First-principles data

crystal, system, theory, remark, C_Q(⁶⁷Zn) [MHz]
amorphous InGaZnO4 of low density (4.75 g/cm³), "Zn atom (bonded to 4 O; 3.34 Å from the defect) at an O vacancy (charge +2; the missing O was bonded to 1 In, 1 Ga and 1 Zn; nearest metals Zn at 2.0 Å, In at 2.3 Å, Ga at 2.9 Å, Zn at 3.2 Å and Ga at 3.3 Å)", LAK on r2SCAN geometries, such values missed their lab check; a learned potential made the glass, 23.8